{"formula": "(101) face of alpha-cristobalite SiO2 with 2.4 O-bound trimethylsilyl groups and 2.4 OH groups per square nanometre", "case": "surface C atom (bonded to 3 H, and to N of the adsorbate; 5.4 Å above the adsorbate-free surface's top heavy atom) beside reacted Sn(NMe2)4 (split into C4H12N2Sn (with no bond to the surface), C2H6N (on Si) and C3H9N (with CH3 from the slab, with no bond to the surface)), coverage 0.61 per nm²", "xc": "r²SCAN ΔSCF on r²SCAN+rVV10 geometries", "remark": "its lab check passed, but had no case like this; one of several forms of this termination; other products may be lower", "C 1s core-level binding energy (CLBE, from the surface's pre-adsorption vacuum level, aligned to one measured peak) [eV]": 290.79}